We ran r2SCAN+SOC on a (100) slab of ordered Ge0.5Si0.5C [Ama2] (13.2 Å thick film) and found that its work function is 4.8 eV.

When ordered Hf2Ge0.5Si0.5 [I422] is calculated with r²SCAN, the mean density of states in a window of roughly ±0.4 eV centred on EF is 0.390 states/eV per atom.

We ran HSE on In substituting for Cd in BaCdOSe [P63mc] (1 in 8) (remark: doubtful) and found that its net magnetic moment of the simulation cell (spin only) is 0.000 μB and its largest atomic spin magnetic moment is 0.000 μB.

When a neutral Zn interstitial in Cd3Zn2SSe4 [Cm] (30-atom cell, from the pure elements) is calculated with AM05 (remark: doubtful: it includes the strain energy of another functional's geometry), the E_form is 2.0 eV.

When YWO4 [C2/c] is calculated with GGA-PBEsol, the formation energy from the elements is -2.8 eV/atom.

When Ag4Zn8Ga [Pmm2] is calculated with HSE, the mean density of states in a window of roughly ±0.4 eV centred on EF is 0.222 states/eV per atom.

We ran PET-OMAD-S (machine-learned potential) on ZrSbSe [Immm] and found that its isotropic shear modulus μ (Hill approximation) is 41.16 GPa, its modulus of elasticity (Hill average) is 105.4 GPa, its Voigt-Reuss-Hill Poisson ratio ν_VRH is 0.280, its polycrystalline P-wave velocity is 4.348 km s⁻¹, its shear sound speed (polycrystalline) is 2.401 km s⁻¹ and its Debye temperature (elastic) is 281.6 K.

We ran HSE on a (11-20) slab of TiTa2NbMo4 [R-3m] (4.5 Å thick film) and found that its mean density of states in a window of roughly ±0.2 eV centred on EF is 0.981 states/eV per atom.

We ran r²SCAN on a (10-10) slab of RhCo3Pt2 [P-3m1] (9.2 Å thick film) and found that its surface energy σ is 2.0 J/m².

We ran HISS on a (100) slab of Mg2V3O8 [C2/m] (9.8 Å thick film) and found that its largest atomic spin magnetic moment is 0.839 μB.

When a neutral S interstitial in La6GeAs3S2 [P-1] (36-atom cell, from the pure elements) is calculated with HSE (remark: doubtful: it includes the strain energy of another functional's geometry), the E_form is -0.5 eV.

We ran r²SCAN on a (100) slab of Rb2PdH2 [I4/mmm] (10.6 Å thick film) (remark: doubtful) and found that its work function is 2.3 eV.

We ran LDA on a Ni_Cu center in Y2PdCuAl4 [Amm2] (1 of 4 replaced) (remark: doubtful: it includes the strain energy of another functional's geometry) and found that its substitution energy is -0.6 eV.

We ran optB86b-vdW+U on a Ta_U center in UNCl [P4/nmm] (1 of 8 replaced) and found that its net magnetic moment of the simulation cell (spin only) is 15 μB and its largest atomic spin magnetic moment is 2.058 μB.

We ran HSE on BaSi2 [P6/mmm] and found that its mean density of states in a window of roughly ±0.4 eV centred on EF is 0.468 states/eV per atom.

We ran r2SCAN+D3(BJ) on Li2YBiTe4 [P2/m] and found that its theoretical width of the largest electronic gap close to EF is 1.617 eV and its theoretical E_LUMO − E_HOMO is 1.617 eV.